| Crystal | Symmetry | Case | Theory | Remark | Quadrupole coupling eQVzz/h of ⁹¹Zr [MHz] |
|---|---|---|---|---|---|
| monoclinic ZrO2 | P21/c | Cl on O's site next to La on Zr's site, charge -1, spin 1/2, on the O site with 3 Zr at a mean 2.09 Å, about C1 symmetry, nucleus: Zr with 7 O at 2.05 to 2.28 Å, 5.57 Å from the atom with the most spin | r2SCAN on HSE06 geometries | not checked against measurements | -25.5 |
| HfZrO4 | Pc | N on O's site next to W on Hf's site, polar orthorhombic phase, Hf and Zr in alternate (001) planes, charge 0, spin 1/2, on the O site with 2 Hf and 1 Zr at a mean 2.11 Å, about C1 symmetry, nucleus: Zr with 7 O at 2.04 to 2.28 Å, 3.4 Å from the atom with the most spin | PBEsol on HSE06 geometries | not checked against measurements | -21.7 |